Computed values

monoclinic HfO2, F(O)–Sn(Hf) complex, charge 0, spin 1/2, on the O site with 3 Hf at a mean 2.08 Å, about C1 symmetry, nucleus: O with 2 Hf at 2.04 to 2.06 Å and 1 Sn at 2.15 Å, 2.15 Å from the atom with the most spin by r2SCAN on HSE06 geometries (remark: this charge is never the stable one; in a test radical the isotropic part was over 25% off the all-electron value) -> isotropic ¹⁷O hyperfine coupling a -35.7 MHz, axial ¹⁷O hyperfine coupling b (A∥ = a + 2b) -8.63 MHz